Calculated properties

Mg at the Σ13 (510)[001] symmetric tilt grain boundary in fcc Cu, substituting for Cu, 3.07 solute atoms per nm² | LAK + Landauer transport (remark: the same calculation in r2SCAN missed its lab check on pure metals' clean boundaries; may not be converged) | excess specific resistance relative to the clean boundary: 0.014 fΩ m² | specific resistance: 0.130 fΩ m² | mean electron reflection probability: 12.8 % | Landauer conductance per unit area: 0.9827 ×10¹⁵ S/m²
S at the symmetric Σ3 (111)[1-10] tilt GB in body-centered cubic W, interstitial solute, areal density 5.75 nm⁻² | r2SCAN + Landauer transport (remark: this method missed its lab check on pure metals' clean boundaries; the solute changed the boundary's structure; the functionals differ widely on the added resistance; may not be converged) | excess specific resistance relative to the clean boundary: 0.31 fΩ m² | specific resistance: 1.78 fΩ m² | mean electron reflection probability: 60.0 % | Landauer conductance per unit area: 0.3376 ×10¹⁵ S/m²
Ta substituting for Cu at the (211) twin boundary of θ-CuAl2, GB solute coverage = 1.36 atoms nm⁻² | r2SCAN + Landauer transport (remark: this method missed its lab check on pure metals' clean boundaries; may include another fault beside the boundary; a lower, rearranged form isn't counted; may not be converged) | excess specific resistance relative to the clean boundary: 0.174 fΩ m² | specific resistance: 1.09 fΩ m² | mean electron reflection probability: 50.9 % | Landauer conductance per unit area: 0.4676 ×10¹⁵ S/m²
tin at a Σ5 (001) twist grain boundary in face-centered cubic iridium, substitutional (Ir replaced), solute loading 2.71 atoms per nm² | PBEsol + Landauer transport (remark: the same calculation in r2SCAN missed its lab check on pure metals' clean boundaries; may not be converged) | excess specific resistance relative to the clean boundary: 0.294 fΩ m² | specific resistance: 0.894 fΩ m² | mean electron reflection probability: 64.6 % | Landauer conductance per unit area: 0.7222 ×10¹⁵ S/m²